Computed values

[r²SCAN+rVV10] ScSe2 (space group C2/m), (001) surface, 15.7 Å film: electron affinity = 4.37 eV
[HISS] CrTe2I (space group C2/m, no. 12), nanosheet, layer count 2: electron affinity = 4.55 eV
[HSE12] GaAgP2Se6 (space group P-31c, no. 163), nanosheet, 1L: electron affinity = 4.04 eV
[LDA] IrBiSe (space group P21/c), (100) surface, 12.7 Å film: electron affinity = 4.50 eV
[PBEsol] AgCdInSe3 (space group Cm), (010) surface, 6.4 Å film: electron affinity = 4.34 eV
[PBEsol] AgRbH2Br4 (space group I222, no. 23), (100)-oriented surface, slab thickness = 9.2 Å: electron affinity = 3.35 eV
[HISS] CrSc2F8 (space group C2/m, no. 12), (110)-oriented surface, slab thickness = 15.3 Å: electron affinity = 3.08 eV
[LDA] ScSb3Se4Te2 (space group Cm, no. 8), nanosheet, 1L (remark: doubtful): electron affinity = 4.99 eV
[HSE06] ZnBr2 (zinc dibromide), nanosheet: electron affinity = 2.99 eV
[HISS] CsClF (space group I4/mmm, no. 139), (110)-oriented surface, slab thickness = 9.0 Å: electron affinity = 2.00 eV
[rVV10] Al2CO (aluminium monoxycarbide) (space group I-42d, no. 122), (110)-oriented surface, slab thickness = 9.4 Å: electron affinity = 4.02 eV
[r2SCAN] CaAlAsO (space group P63mc), (11-20) surface, 3.9 Å film: electron affinity = 2.31 eV